First-principles data

[r2SCAN+rVV10 with HSE06 band edges] tetragonal bismuth oxyselenide (103)/orthorhombic strontium pyroniobate (010) interface (remark: this method missed its lab check): band offset CBM(Bi2O2Se) − CBM(Sr2Nb2O7) = -0.87 eV
[r2SCAN] IrLa2Y (space group No. 62), 193Ir Mössbauer effect: Mössbauer quadrupole splitting of iridium = 3.39 mm/s, EFG V_zz (Ir) = 19.6 ×10²¹ V/m², EFG asymmetry (Ir) = 0.87
[r2SCAN] Y5Au2Sn (space group I4/mcm), 197Au Mössbauer spectrum: Mössbauer quadrupole splitting of gold = 1.28 mm/s, EFG V_zz (Au) = 11.9 ×10²¹ V/m², EFG asymmetry (Au) = 0.24
[DD-RSH-CAM] cubic magnesium germanide, nitrogen replacing germanium (N_Ge) (remark: further charges may be stable): (+1/0) level relative to the valence band maximum = 0.40 eV, (+1/0) level's depth below the conduction band minimum = 0.09 eV
[r2SCAN] BiCaO3 (space group No. 146): rms atomic displacement of calcium per Cartesian direction at 0 K = 0.048 angstrom, rms atomic displacement of bismuth per Cartesian direction at 0 K = 0.029 angstrom
[r2SCAN] Na6O8Os (space group No. 2): average Bader charge of Na = 0.88 e, average Bader charge of Os = 2.92 e, average Bader charge of O = -1.03 e
[r2SCAN + SOC] BaSrBi2O6 (space group P21) (remark: The undoped crystal's own electrons and holes change the coefficient by 10 μV/K or more up to 10¹⁸ per cm³ at 600 K and up to 10¹⁹ at 900 K, and the second set's often at heavier doping and lower temperature too. Those values, of which some even have their sign reversed, hang on the gap, and on giving electrons and holes the same relaxation time. r2SCAN usually makes a gap too narrow. HSE06 gives these bands a gap of 1.01 eV): intrinsic thermopower along the most conductive direction at 300 K = -406 μV/K, Seebeck coefficient S of the undoped material at 300 K along the axis of second-highest conductivity = -30 μV/K, Seebeck coefficient S of the undoped material at 600 K along the axis of second-highest conductivity = -17 μV/K
[HSE06 + SOC] half-Heusler BiRhTi, p-type conduction: S at carrier concentration 1e+18 cm⁻³ and T = 900 K = 669 μV/K, S at carrier concentration 1e+19 cm⁻³ and T = 900 K = 548 μV/K, S at carrier concentration 1e+20 cm⁻³ and T = 900 K = 353 μV/K, S at carrier concentration 1e+21 cm⁻³ and T = 900 K = 178 μV/K
[GW (G0W0 from r2SCAN)] BCu2GaSe4 (space group No. 82): theoretical band gap = 2.13 eV
[r2SCAN+U+rVV10 shifted to the HSE06 gap] Br5CoK2 (space group No. 107): α_direct at λ = 589 nm = 10 per μm
[r2SCAN + SOC] NiPtRhZr (space group No. 47): orbital moment of Ni for c-axis magnetisation = 0.010 Bohr magnetons, orbital moment of Rh for c-axis magnetisation = 0.015 Bohr magnetons
[r2SCAN+rVV10] AuBr2Cl4CuRb2 (space group No. 139), 197Au Mössbauer effect: Mössbauer quadrupole splitting of gold = -0.09 mm/s, EFG V_zz (Au) = -0.82 ×10²¹ V/m², EFG asymmetry (Au) = 0.00
[r2SCAN+rVV10 with HSE06 band edges] pyroxene-type BiGaO3 (100)/cubic carbon (100) interface (remark: this method missed its lab check): band offset VBM(BiGaO3) − VBM(C) = -0.89 eV, band offset CBM(BiGaO3) − CBM(C) = -3.33 eV
[r2SCAN+rVV10 with HSE06 band edges] orthorhombic vanadium(V) oxide (space group No. 59), cobalt replacing vanadium (Co_V), growth conditions most conducive to defect formation: ΔE_f(q = +1) with the Fermi energy at the VBM = 1.61 eV, ΔE_f(q = 0) with the Fermi energy at the VBM = 2.88 eV, ΔE_f(q = -1) with the Fermi energy at the VBM = 5.11 eV, ΔE_f(q = -2) with the Fermi energy at the VBM = 7.64 eV
[r2SCAN+rVV10 shifted to the HSE06 gap] Cl6LiNp (space group No. 12): n (λ = 589 nm, E at 4° to b) = 1.97, refractive index at 589 nm for light polarized at 37° to a = 2.01, refractive index (589 nm, 18° from c) = 2.06
[r2SCAN + SOC] MgCd4Te5 (space group R3m), holes: S at carrier concentration 1e+21 cm⁻³ and T = 300 K = 30 μV/K
[r2SCAN+rVV10] potassium hexabromoosmate(IV) (space group No. 139), 189Os Mössbauer effect: Os quadrupole coupling constant = 23.65 mm/s, EFG V_zz (Os) = 33.2 ×10²¹ V/m², EFG asymmetry (Os) = 0.00
[r2SCAN with HSE06 band edges] magnesium orthosilicate (space group No. 36), oxygen vacancy (V_O), Wyckoff position 4a at (0, 0.29, 0.64), chemical potentials most favourable to the defect (remark: further charges may be stable): ΔE_f(q = +2) with the Fermi energy at the VBM = -5.45 eV, ΔE_f(q = +1) with the Fermi energy at the VBM = -1.66 eV, ΔE_f(q = 0) with the Fermi energy at the VBM = 2.40 eV
[r2SCAN with HSE06 band edges] wurtzite gallium(III) nitride, europium replacing gallium (Eu_Ga), growth conditions most conducive to defect formation: defect formation energy E^f for a mid-gap Fermi level = 2.28 eV
[r2SCAN] AcHgO3Rb (space group No. 11): size of the Hg NMR quadrupolar coupling C_Q = 726 MHz, position of the highest-frequency peak in the mercury NQR spectrum = 363 MHz
[GW (G0W0 from r2SCAN)] AsLaO3 (space group No. 11): theoretical smallest direct gap = 4.67 eV, theoretical E_g (with SOC) = 4.67 eV, theoretical smallest same-k valence-to-conduction gap with SOC = 4.67 eV
[r2SCAN] Pt4Zn (space group I4/m): EFG V_zz (Pt) = -4.11 ×10²¹ V/m², EFG asymmetry (Pt) = 0.06
[r2SCAN] CaPtRhO6 (space group P-31c): quadratic spin-wave dispersion coefficient = 161 meV Å², A_ex = 1.7 pJ/m
[r2SCAN+rVV10] Br5HgLiTl2 (space group No. 36): EFG V_zz (Hg) = -12.5 ×10²¹ V/m², EFG asymmetry (Hg) = 0.57